Q: What does r²SCAN give for interstitial O in non-crystalline In-Ga oxide of metal ratio In:Ga = 1:2 (charge -1, with O bonded to Ga at 1.93 Å, Ga at 1.97 Å) (remark: a learned potential made the glass; a lower form of another sort isn't counted)?
A: The net Bader charge of that oxygen atom is -0.89 e.

Task: estimate the HISS result for a near-interface dangling-bond defect on a C atom bonded to three Si atoms, in SiO2 on the polar (0001)/(000-1) surfaces of 4H-SiC (0.8 Å into the 4H-SiC from interface 2, the C face, (000-1), of 4H-SiC against SiO2, total charge 0, reaction: C-H + HF → C-F + H2) (remark: one path at one site in one model; not checked against measurements).
Answer: relative energy of the initial configuration (zero: neutral passivated defect alone + gaseous HF) -0.09 eV, ΔE of the final state (reference: passivated site alone at q = 0 and free HF) 2.17 eV and E(separated products) − E(separated reactants) 2.14 eV

Task: estimate the PBE0-D3(BJ)/SMD//B3LYP-D4 result for the aqueous cleavage of the Si-O bond of Si(NHSiH3)2(OH)-OSiH3 (a cluster model of silicon oxynitride) by water (helped by H3PO4) (3 further explicit waters, etchant at 1 mol/L, associative path) (remark: this method missed its lab check).
Answer: complexation free energy at 25 °C (reactant complex minus separated reactants) 30.3 kJ/mol, free energy of the Si–O bond-forming transition state TS1 relative to the isolated reactants at 25 °C 67.0 kJ/mol, free-energy difference at 25 °C (first intermediate, an adduct, minus separated reactants) 33.4 kJ/mol, ΔG(IM2) relative to isolated reactants (adduct, T = 25 °C) 33.2 kJ/mol, Gibbs energy ΔG at 25 °C of the third intermediate (an adduct) referenced to infinitely separated reactants 51.5 kJ/mol and Gibbs free energy of the fourth transition state (Si-O bond cleavage) relative to the separated reactants at 25 °C 63.3 kJ/mol

Task: estimate the HSE06 on r²SCAN geometries result for an O atom (bonded to 2 In and 1 Ga; 3.11 Å from the defect) at an O vacancy holding one H (charge +1; as H on metal; the missing O was bonded to 1 In, 1 Ga and 1 Zn; nearest metals Ga at 1.6 Å, Zn at 2.1 Å, In at 2.5 Å, Zn at 3.0 Å and In at 3.6 Å) in amorphous InGaZnO4 with a low mass density of 5.24 g cm⁻³ (remark: such values missed their lab check; a learned potential made the glass).
Answer: oxygen-17 quadrupolar coupling C_Q 5.73 MHz

Q: What does HSE06-D3(BJ)//r²SCAN+rVV10 give for the reaction Al(C2H5)* + 2 F* → Al vacancy + AlF2(C2H5)(g) at a top Al atom (originally bonded to 5 F) on 5-fold site of α-AlF3(01-12) (lateral cell area of 1.92 nm²) (remark: not checked against measurements; a state may be metastable)?
A: The ΔE_des of the etch product is 4.42 eV.

Q: What does transition-state theory with Eckart tunneling on ωB97M-V//ωB97X-D3(BJ) give for the gas-phase reaction Mo(CO)5 + Si(OH)(CH3)(OSiH3)2 → MoH(OSi(CH3)(OSiH3)2)(CO)5 (second reactant: a molecular model of a silanol beside a methyl; surface modeled: a low-k organosilicate) (remark: not checked against measurements)?
A: The log10 of the high-pressure-limit rate constant (cm³ molecule⁻¹ s⁻¹) at 100 °C is -25.1, the log10 of the high-pressure-limit rate constant (cm³ molecule⁻¹ s⁻¹) at 200 °C is -23.4, the log10 of the high-pressure-limit rate constant (cm³ molecule⁻¹ s⁻¹) at 300 °C is -22.2 and the log10 of the high-pressure-limit rate constant (cm³ molecule⁻¹ s⁻¹) at 400 °C is -21.3.

Q: What does one-shot HSE06 on r²SCAN+rVV10 orbitals and geometries give for a substrate-free film comprising 3 (111) cation planes of the cubic ZrO2 crystal (P-43m) (pristine surface, fixed symmetry) (remark: not checked against measurements)?
A: The parent-crystal ΔE vs. bulk monoclinic (P21/c) is 126.6 meV per cation.

Q: What does rev-vdW-DF2//r²SCAN+rVV10 give for the reaction [C2H3O2]H* + Hf(NMe2)4 → [C2H3O2]Hf(NMe2)3* + HNMe2 (Hf(NMe2)4 = tetrakis(dimethylamido)hafnium) at a full inhibitor layer of acetic acid (bound by AcOH + OH* → C2H3O2* + H2O; 3.9 per nm²), less one molecule per cell, on a-Ta2O5 slab with 4.7 surface OH per nm² (lateral cell area: 1.27 nm²) (remark: not checked against measurements; one patch of a glass that a learned potential made; the slab has a lower form)?
A: The transition-state energy relative to the separated reactants is -1.03 eV, the activation barrier from the adsorbed state is 0.20 eV, the E(adsorbed products) − E(separated reactants) is -2.56 eV and the reaction energy from the separated reactants to the separated products is -1.92 eV.

Q: What does transition-state theory on r²SCAN+rVV10 give for the reaction [C4H9S]* + HfI4 → I* + [C4H9S]HfI3 at a full inhibitor layer of butanethiol (bound by BuSH → C4H9S* + ½ H2; 6.1 per nm²), less one molecule per cell, on Cu(111) (clean surface) (1.48 nm² supercell, gas pressure 10 Pa) (remark: not checked against measurements; from a constrained structure, not a true saddle; with estimated vibrations)?
A: The Arrhenius activation energy at 250 °C, relative to the adsorbed state is 1.40 eV, the log10 of the prefactor of the reaction from the adsorbed state in s⁻¹ at 250 °C is 13.8, the decadic logarithm of the rate coefficient in s⁻¹ for reaction out of the adsorbed state at 250 °C is 0.3 and the log10 of the probability of reaction per gas-surface collision at 250 °C is -12.3.

Q: What does r²SCAN give for the nitrogen-on-oxygen substitutional defect in amorphous indium-gallium-zinc oxide (In:Ga:Zn molar ratio of 1:1:2) (oxygen position formerly bound to one zinc (1.97 Å) and three indium atoms (2.12, 2.17, 2.30 Å)) (remark: a learned potential made the glass; not checked against measurements, and a related check on crystals missed; a single hole may be bound too weakly; one site in one model)?
A: The correlation energy U is 0.12 eV.

Task: estimate the HSE06 on r²SCAN+rVV10 geometries result for Ca-Ta co-doped wurtzite GaN with 16.7% Ca and 8.33% Ta on the cation sites (σ = 0, single SQS configuration, Ga36Ca8Ta4N48) (remark: this method missed its lab check).
Answer: computed band gap (counting any defect levels) 2.55 eV

Task: estimate the HSE06 on r²SCAN geometries result for an O atom (bonded to 4 Zn; 3.04 Å from the defect) at interstitial H (charge -1; as H on metal; nearest metals Zn at 1.7 Å, Zn at 1.9 Å, In at 2.5 Å, Zn at 2.6 Å and Zn at 2.7 Å) in a-InZnO (In:Zn = 1:5) (remark: such values missed their lab check; a learned potential made the glass; usually not the lowest form at this charge; the sign means little, as η is near 1).
Answer: oxygen-17 quadrupolar coupling C_Q 2.23 MHz